First-principles data

- NdRh2Ge2 (I4/mmm): DFT-r2SCAN mean Bader basin volume (Nd) 19.3 Å³, mean Bader basin volume (Rh) 18.6 Å³, mean Bader basin volume (Ge) 16.9 Å³
- Sr8CuIn2 (C2/m): DFT-r2SCAN mean Bader basin volume (Sr) 28.7 Å³, mean Bader basin volume (Cu) 66.3 Å³, mean Bader basin volume (In) 71.9 Å³
- Co7Ni5 (Pmm2): DFT-r2SCAN mean Bader basin volume (Co) 10.5 Å³, mean Bader basin volume (Ni) 10.8 Å³
- LiNiOF2 (P21/c): r²SCAN+U mean Bader basin volume (Li) 2.8 Å³, mean Bader basin volume (Ni) 9.1 Å³, mean Bader basin volume (O) 11.1 Å³, mean Bader basin volume (F) 12.5 Å³
- Rb2NaCaCl5 (Cmcm): r²SCAN+rVV10 mean Bader basin volume (Rb) 26.5 Å³, mean Bader basin volume (Na) 10.2 Å³, mean Bader basin volume (Ca) 13.4 Å³, mean Bader basin volume (Cl) 35.0 Å³
- BaV(BF4)F6 (Pnma): DFT-r2SCAN mean Bader basin volume (Ba) 23.8 Å³, mean Bader basin volume (V) 5.7 Å³, mean Bader basin volume (B) 1.0 Å³, mean Bader basin volume (F) 16.0 Å³
- SrFe2(SO3)4 (P2/m): r²SCAN+U mean Bader basin volume (Sr) 17.7 Å³, mean Bader basin volume (Fe) 7.6 Å³, mean Bader basin volume (S) 12.2 Å³, mean Bader basin volume (O) 14.8 Å³
- Ag2AuBi (P4/mmm): DFT-r2SCAN mean Bader basin volume (Ag) 18.3 Å³, mean Bader basin volume (Au) 22.3 Å³, mean Bader basin volume (Bi) 22.8 Å³
- C12H14Cl2N2Sn (P21/c): r²SCAN+rVV10 mean Bader basin volume (N) 13.9 Å³, mean Bader basin volume (H) 6.1 Å³, mean Bader basin volume (Sn) 13.9 Å³, mean Bader basin volume (C) 11.2 Å³, mean Bader basin volume (Cl) 32.5 Å³
- La3Pd3Al8 (Immm): DFT-r2SCAN mean Bader basin volume (La) 22.4 Å³, mean Bader basin volume (Pd) 26.1 Å³, mean Bader basin volume (Al) 17.3 Å³
- Zn6VO4(PO4)3 (P1): DFT-r2SCAN mean Bader basin volume (Zn) 10.8 Å³, mean Bader basin volume (V) 7.5 Å³, mean Bader basin volume (P) 2.8 Å³, mean Bader basin volume (O) 16.0 Å³
- MgCu2Si (Cmcm): DFT-r2SCAN mean Bader basin volume (Mg) 6.0 Å³, mean Bader basin volume (Cu) 16.6 Å³, mean Bader basin volume (Si) 18.3 Å³
- Sr2Au2Sb (C2/m): r²SCAN+rVV10 mean Bader basin volume (Sr) 20.3 Å³, mean Bader basin volume (Au) 34.0 Å³, mean Bader basin volume (Sb) 35.1 Å³
- α-Hg3S2Cl2: r²SCAN+rVV10 mean Bader basin volume (Hg) 22.7 Å³, mean Bader basin volume (S) 27.1 Å³, mean Bader basin volume (Cl) 28.2 Å³
- Zr3Al3C (Fd-3m): DFT-r2SCAN mean Bader basin volume (Zr) 15.3 Å³, mean Bader basin volume (Al) 19.5 Å³, mean Bader basin volume (C) 14.4 Å³
- Y3Ni3Ga (Cmcm): DFT-r2SCAN mean Bader basin volume (Y) 16.6 Å³, mean Bader basin volume (Ni) 20.5 Å³, mean Bader basin volume (Ga) 21.0 Å³
- Y4Pd15Sn (P4/mmm): DFT-r2SCAN mean Bader basin volume (Y) 13.2 Å³, mean Bader basin volume (Pd) 18.0 Å³, mean Bader basin volume (Sn) 15.6 Å³
- Gd5Fe2B6 (R-3m): DFT-r2SCAN mean Bader basin volume (Gd) 23.6 Å³, mean Bader basin volume (Fe) 16.4 Å³, mean Bader basin volume (B) 8.8 Å³
- CoRhAl2 (P4/mmm): DFT-r2SCAN mean Bader basin volume (Co) 16.9 Å³, mean Bader basin volume (Rh) 22.6 Å³, mean Bader basin volume (Al) 5.2 Å³
- C30H26F8N4O2 (P-1): r²SCAN+rVV10 mean Bader basin volume (C) 9.1 Å³, mean Bader basin volume (H) 5.7 Å³, mean Bader basin volume (O) 15.6 Å³, mean Bader basin volume (N) 13.8 Å³, mean Bader basin volume (F) 14.7 Å³
- Fr2Cu2TiTe4 (C222): r²SCAN+rVV10 mean Bader basin volume (Fr) 40.8 Å³, mean Bader basin volume (Cu) 16.8 Å³, mean Bader basin volume (Ti) 12.0 Å³, mean Bader basin volume (Te) 42.0 Å³
- Al(SO4)F (C2/c): DFT-r2SCAN mean Bader basin volume (Al) 3.1 Å³, mean Bader basin volume (S) 3.2 Å³, mean Bader basin volume (O) 14.3 Å³, mean Bader basin volume (F) 12.8 Å³
- Y2Mn2B2C (C2/m): DFT-r2SCAN mean Bader basin volume (Y) 14.5 Å³, mean Bader basin volume (Mn) 11.5 Å³, mean Bader basin volume (B) 15.7 Å³, mean Bader basin volume (C) 13.5 Å³
- AgInS2 (Pna21): DFT-r2SCAN mean Bader basin volume (Ag) 22.8 Å³, mean Bader basin volume (In) 19.0 Å³, mean Bader basin volume (S) 28.4 Å³
- europium(II) hydride (Pnma): DFT-r2SCAN mean Bader basin volume (Eu) 19.8 Å³, mean Bader basin volume (H) 10.1 Å³
- ScZr2TaC4 (P2/m): DFT-r2SCAN mean Bader basin volume (Sc) 8.9 Å³, mean Bader basin volume (Zr) 11.3 Å³, mean Bader basin volume (Ta) 11.4 Å³, mean Bader basin volume (C) 14.0 Å³
- Sc4S3 (Cmmm): DFT-r2SCAN mean Bader basin volume (Sc) 14.7 Å³, mean Bader basin volume (S) 25.1 Å³
- Sc6AgAl5 (Cmmm): DFT-r2SCAN mean Bader basin volume (Sc) 12.6 Å³, mean Bader basin volume (Ag) 26.0 Å³, mean Bader basin volume (Al) 26.5 Å³
- La12Co6Ga (Im-3): DFT-r2SCAN mean Bader basin volume (La) 28.2 Å³, mean Bader basin volume (Co) 22.3 Å³, mean Bader basin volume (Ga) 41.6 Å³
- Sc4Cu3Au (Pmmm): DFT-r2SCAN mean Bader basin volume (Sc) 11.5 Å³, mean Bader basin volume (Cu) 22.4 Å³, mean Bader basin volume (Au) 28.0 Å³
- MoSeS (P-6m2): r²SCAN+rVV10 mean Bader basin volume (Mo) 13.1 Å³, mean Bader basin volume (Se) 23.2 Å³, mean Bader basin volume (S) 21.6 Å³
- Nb10Ge7 (P-3m1): DFT-r2SCAN mean Bader basin volume (Nb) 15.4 Å³, mean Bader basin volume (Ge) 18.7 Å³